DFT results

Na2Li2NpO5 (space group Cm) | PBEsol | mean bond length at the Na site for 6-fold coordination 2.358 angstrom | mean bond length at the Li site for 6-fold coordination 2.296 angstrom
NaRuO3 (space group C2/m) | r2SCAN | mean bond length at the Na site for 6-fold coordination 2.329 angstrom
ordered Na0.5Li0.5RuO2 (space group Fdd2) | r2SCAN | mean bond length at the Na site for 6-fold coordination 2.181 angstrom